DFT results

Crystal & Space group & System & Method & Valence-band deformation potential [eV] \\
\hline
Sn5SeS4 & Ama2 & temperature: 600, bands: hse06, carriers: holes, doping: 19 & strained cells' levels (r²SCAN, without spin-orbit coupling) & 4.6 \\
Cu2SiTe3 & Cc & - & strained cells' levels (r²SCAN, without spin-orbit coupling) & 2.5 \\
Ag2MgGeTe4 & I-42m & temperature: 900, bands: hse06, carriers: holes, doping: 19 & strained cells' levels (r²SCAN, without spin-orbit coupling) & 1.9 \\
Te8S & C2 & temperature: 600, bands: hse06, carriers: holes, doping: 19 & strained cells' levels (r²SCAN, without spin-orbit coupling) & 2.4 \\
AuAsTe & C2/c & temperature: 300, bands: hse06, carriers: holes, doping: 19 & strained cells' levels (r²SCAN, without spin-orbit coupling) & 1.9 \\
In2SeS2 & I4_1md & - & strained cells' levels (r²SCAN, without spin-orbit coupling) & 0.8 \\
CuZn2Au3Si2Te8 & P2 & - & strained cells' levels (r²SCAN, without spin-orbit coupling) & 0.7 \\
AgAuGaAlTe4 & I-4 & temperature: 600, bands: hse06, carriers: holes, doping: 19 & strained cells' levels (r²SCAN, without spin-orbit coupling) & 2.2 \\
ZrIBr & Cm & temperature: 900, bands: hse06, carriers: holes, doping: 19 & strained cells' levels (r²SCAN, without spin-orbit coupling) & 0.6 \\
Ag6Ge4Si6P12S & I-43m & temperature: 900, bands: hse06, carriers: holes, doping: 19 & strained cells' levels (r²SCAN, without spin-orbit coupling) & 0.8 \\
LiTiRhSi & F-43m & temperature: 900, bands: hse06, carriers: holes, doping: 19 & strained cells' levels (r²SCAN, without spin-orbit coupling) & 1.7 \\
ScSeS & P-1 & - & strained cells' levels (r²SCAN, without spin-orbit coupling) & 2.7 \\
AgCu2VSe4 & P-42m & temperature: 600, bands: hse06, carriers: holes, doping: 19 & strained cells' levels (r²SCAN, without spin-orbit coupling) & 1.0 \\
Th3P4-type Th3Sb4 & - & temperature: 600, bands: hse06, carriers: holes, doping: 19 & strained cells' levels (r²SCAN, without spin-orbit coupling) & 2.4 \\
half-Heusler TiCoSb & - & - & strained cells' levels (r²SCAN, without spin-orbit coupling) & 1.6 \\
Cu3Au3Nb2Te8 & R3m & temperature: 600, bands: hse06, carriers: holes, doping: 19 & strained cells' levels (r²SCAN, without spin-orbit coupling) & 1.3 \\